{"compound": "NaN3", "space_group": "Cm", "method": "HSE06", "calculated band gap [eV]": 4.77}
{"compound": "CeSi5", "space_group": "Immm", "method": "r2SCAN", "calculated band gap [eV]": 0.00}